DFT results

Calculations on GaLiRb2F6 (space group R-3m, rhombohedral) with Boltzmann equation in r²SCAN yield a mean width of the phonons, as a share of their frequency, at 300 K by the Boltzmann equation in r2SCAN of 8.06 %.

With r²SCAN+rVV10, we obtain for Tc2N (space group P63/mmc, hexagonal) a net moment of 0.00 μB/atom.

With r²SCAN+rVV10, we obtain for the (102) surface of BaLaO (space group P4/nmm) a work function of 2.53 eV.

Calculations on Ni2Eu2SiC (space group Immm, orthorhombic) with r2SCAN yield a volume of 18.0 Å³/atom.

With anisotropic Eliashberg theory in r²SCAN, we obtain for Zr3NaN4 (space group Pm-3m, cubic) (spin-orbit: if heavy) a superconducting temperature by anisotropic Eliashberg theory in r2SCAN, with any correction for spin-orbit coupling of 2.5 K.

Calculations on HfPbS3 (space group Pnma, orthorhombic) with DD-RSH-CAM with spin-orbit coupling yield a theoretical band gap of 1.69 eV.

Calculations on Ga5CuSe4S4 (space group P-42m, tetragonal) with r²SCAN+rVV10 yield a density of 4.63 g/cm³, an energy above competing phases of 19 meV/atom and a cohesive energy of 3.73 eV/atom.

With r²SCAN+rVV10, we obtain for BiSnHo (space group Cmcm, orthorhombic) a width of the hyperbolic range of photon energy of 0.00 eV, a chroma C* of 2, a lightness L* of 78.1, a redness a* of 1, a yellowness b* of 2 and a least plasma energy over polarisations of 3.08 eV.

Calculations on SnMnCaO4 (space group Pnma, orthorhombic) with r²SCAN+U with independent particles and r²SCAN+U's gap yield a spread of the onset of absorption between polarisations of 0.65 eV, an electronic permittivity by independent particles of 4.27, an absorption coefficient at 589 nm of 1.96 per μm and a limiting solar efficiency of a film 50 nm thick of 1.3 %.

Calculations on the (100) surface plane of orthorhombic W3Sc2O12 with r2SCAN yield a surface energy of 0.40 J/m2.

With r²SCAN+rVV10, we obtain for HgCu3Te2 (space group C2/m, monoclinic) a volume of 21.9 Å³/atom.

Calculations on Ni4MgO8 (space group R-3m, rhombohedral) with HSE06 (remark: without scattering by spins, k-mesh untested) yield a lattice thermal conductivity along a at 300 K by the Boltzmann equation in HSE06 of 41.88 W/(m K), a lattice thermal conductivity along b at 300 K by the Boltzmann equation in HSE06 of 41.88 W/(m K), a lattice thermal conductivity along c at 300 K by the Boltzmann equation in HSE06 of 8.44 W/(m K), a mean lattice thermal conductivity with one isotope of each element at 300 K by the Boltzmann equation in HSE06 of 31.86 W/(m K) and a lattice thermal conductivity in its best direction at 300 K by the Boltzmann equation in HSE06 of 41.88 W/(m K).

Calculations on Mo2RuSe4 (space group P-1, triclinic) (temperature: 300) with Boltzmann equation in the hybrid HSE06 yield a mean lattice thermal conductivity at 300 K by the Boltzmann equation in HSE06 of 9.91 W/(m K), a lattice thermal conductivity in its worst direction at 300 K by the Boltzmann equation in HSE06 of 8.82 W/(m K), a ratio of the best direction's lattice thermal conductivity to the worst's at 300 K by the Boltzmann equation in HSE06 of 1.22, a mean width of the phonons, as a share of their frequency, at 300 K by the Boltzmann equation in HSE06 of 0.53 % and a share of the lattice thermal conductivity that is tunnelling between modes at 300 K by the Boltzmann equation in HSE06 of 0.69 %.

With r²SCAN+D4, we obtain for Sc3BiTe2 (space group R-3m, rhombohedral) a width of the hyperbolic range of photon energy of 0.00 eV, a chroma C* of 8, a lightness L* of 61, a redness a* of 6, a yellowness b* of -5 and a least plasma energy over polarisations of 2.86 eV.

Calculations on SnIn2MgAs4 (space group I-42m, tetragonal) with r²SCAN+rVV10 yield a lattice thermal conductivity along a at 300 K by the Boltzmann equation in r2SCAN of 12.61 W/(m K), a lattice thermal conductivity along b at 300 K by the Boltzmann equation in r2SCAN of 12.61 W/(m K), a lattice thermal conductivity along c at 300 K by the Boltzmann equation in r2SCAN of 12.49 W/(m K), a free path beyond which half of the heat is carried at 300 K by the Boltzmann equation in r2SCAN of 269.9 nm, a mean lattice thermal conductivity with one isotope of each element at 300 K by the Boltzmann equation in r2SCAN of 12.67 W/(m K) and a share of the heat-carrying phonons' scattering that is by four-phonon collisions at 300 K by the Boltzmann equation in r2SCAN of 13.8 %.

With r2SCAN, we obtain for AuSrBaSi3 (space group Fmmm, orthorhombic) a shear modulus of 47 GPa and a Young's modulus of 115 GPa.